KO8Se2V (C2/m), on the lattice of KVS2O8 | rMGGAC | net magnetic moment: 0.00 μB/atom
CdMnNbO6Zn (P1), spins alternating (001) planes | HISS | net magnetic moment: 0.00 μB/atom